Simulation summary

Q: What does ωB97X-D3(BJ) give for the transition state of the gas-phase silylation W((CH3)3CN)2(N(CH3)2)2 + Si2H6 → W((CH3)3CN)2(N(CH3)2)(SiH3) + SiH3N(CH3)2 (on the singlet surface)?
A: The distance between the W and N atoms of the bond being broken is 2.18 angstrom, the Mayer bond index of the breaking W···N bond is 0.50, the interatomic distance of the Si–Si bond undergoing cleavage is 2.51 angstrom, the MBO of the breaking Si–Si bond is 0.68, the d(W–Si) of the forming bond is 2.81 angstrom and the W–Si Mayer bond order (forming bond) is 0.47.

Q: What does ωB97X-D3(BJ) give for the reactant complex of the gas-phase protolysis W((CH3)3CN)2(N(CH3)2)2 + HCOOH → W((CH3)3CN)2(N(CH3)2)(HCOO) + HN(CH3)2 (singlet state)?
A: The scissile W–N bond distance is 2.01 angstrom, the Mayer bond order of the W–N bond broken in the reaction is 0.83, the scissile H–O bond distance is 1.02 angstrom, the Mayer bond order of the H–O bond broken in the reaction is 0.83, the W-O bond distance (bond that forms during the reaction) is 3.81 angstrom and the Mayer bond order for the tungsten–oxygen bond established in the course of the reaction is 0.03.